DFT results

SrIrSn (space group No. 129) was studied in HSE06, where its energy of formation equals -0.55 eV per atom.
TaRuIrCu (space group Pmmm) was studied in HSE06 (remark: doubtful: it includes the strain energy of another functional's geometry), where its energy of formation equals -0.35 eV per atom.
Within PET-OMAD-S (machine-learned potential), IrPt2 (space group P-3m1) is found to have an energy of formation of 0.04 eV per atom.
Within SCAN+rVV10, Si5Ge3Sn2 (space group No. 160) is found to have an energy of formation of 0.11 eV per atom.
Ti4CuC2Sb (space group No. 187) was studied in vdW-DF-cx, where its energy of formation equals -0.61 eV per atom.
Within mBEEF, GaCu3 (space group No. 221) is found to have an energy of formation of -0.15 eV per atom.
Within RPA@r²SCAN, TaRhCo (space group No. 194) is found to have an energy of formation of -0.32 eV per atom.
CsCl3 (space group No. 166) was studied in r²SCAN, where its energy of formation equals -1.25 eV per atom.
WRh3 (space group No. 194) was studied in LAK (remark: doubtful: it includes the strain energy of another functional's geometry), where its energy of formation equals -0.18 eV per atom.
Ga2AlN2As (space group No. 8) was studied in PBEsol, where its energy of formation equals -0.49 eV per atom.
CaFe2SiP (space group I4mm) was studied in MACE-MPA-0 (machine-learned potential), where its energy of formation equals -0.68 eV per atom.
Within vdW-DF-cx, Cu2Hg2Sc2TeS5 (space group No. 1) (remark: doubtful: it includes the strain energy of another functional's geometry) is found to have an energy of formation of -0.86 eV per atom.
Within PBEsol, Be3MgSeTe3 (space group No. 160) is found to have an energy of formation of -0.48 eV per atom.
Sr6Ag3Al2Sn (space group No. 5) was studied in r²SCAN, where its energy of formation equals -0.31 eV per atom.
MgB2O4 (space group C2/c) was studied in RPA@r²SCAN, where its energy of formation equals -2.79 eV per atom.
Ru2PtIn (space group No. 139) was studied in r²SCAN, where its energy of formation equals 0.09 eV per atom.
PbCd2SSe2 (space group No. 156) was studied in PBEsol, where its energy of formation equals -0.52 eV per atom.
Cd3Hg2Te5 (space group No. 160) was studied in r²SCAN+SOC (remark: doubtful: it includes the strain energy of another functional's geometry), where its energy of formation equals -0.42 eV per atom.
CdGaAlSeS2Te (space group No. 1) was studied in HSE06, where its energy of formation equals -0.80 eV per atom.
Y2Sc2As3S (space group No. 65) was studied in r²SCAN, where its energy of formation equals -1.83 eV per atom.
Al3N2As (space group No. 156) was studied in LDA, where its energy of formation equals -0.90 eV per atom.
Within LDA, Ca3PtO4 (space group No. 139) (remark: doubtful: it includes the strain energy of another functional's geometry) is found to have an energy of formation of -2.72 eV per atom.
Fe4AsP (space group Imma) was studied in r²SCAN (remark: not the ground state), where its energy of formation equals -0.06 eV per atom.
AlBPSb (space group P3m1) was studied in r²SCAN, where its energy of formation equals -0.15 eV per atom.